Crystal  Symmetry  Method  Enthalpy of formation [eV per atom]
SnFe2CsBr8  P1  r²SCAN+U+rVV10  -0.97
Y6NiAs2  P-62m  r2SCAN  -0.81
MoAgSr2O6  P21/c  r2SCAN  -2.24
In3ErDy2Te6  C2/m  r²SCAN+rVV10  -1.13
Y8GeAs3Se4  R-3m  r2SCAN  -1.91
Ca2Au4InGa3  P-4m2  r2SCAN  -0.60
Sn3Pd  Cmcm  r2SCAN  -0.10
LiRaBiSe3  P21/m  r²SCAN+rVV10  -1.31
Sn13Co4Ca7  P4/m  r2SCAN  -0.41
Ir5MnMg2B2  P4/mbm  r2SCAN  -0.53
NbHg2F6  P-31m  r²SCAN+rVV10  -2.57
C6H12BO4N2Br  P1  r²SCAN+rVV10  -0.61
C11H13BrN2O  P21  r²SCAN+rVV10  -0.11
CrIn2TeO8  Cmmm  r2SCAN  -1.64
Mo2AcCsO7  P4/mmm  r²SCAN+U  -2.56
MoRu6Al5  Immm  r2SCAN  -0.66
Zr4FeAl  P4/mcc  r2SCAN  -0.17
NpZn3Cs2F12  R-3m  r²SCAN+U  -3.08
PdRhZr2  Amm2  r2SCAN  -0.78
Zr4C2BiS  P-6m2  r2SCAN  -1.15
MnBa2SbSe5  Cmc21  r²SCAN+rVV10  -1.35
Eu3AsSe2  Immm  r²SCAN+rVV10  -2.07
Ga3PtY4  Imm2  r2SCAN  -0.89
PdRhCo  Cmcm  r2SCAN  0.00
Cu2GeTe2Se  Imm2  r²SCAN+rVV10  -0.14
CuAg2CeCl8  P-1  r²SCAN+U+rVV10  -1.28
Ag8In4Ga  Pmm2  r2SCAN  0.03
SnInIBr4  C2/m  r²SCAN+rVV10  -0.78
AlNaFr2H6  Fm-3m  r2SCAN  -0.28
TaCuBaSe4  P21/m  r²SCAN+rVV10  -1.13
Fe2VY  P4/mmm  r2SCAN  0.17
Pd2As2O7  C2/c  r2SCAN  -0.95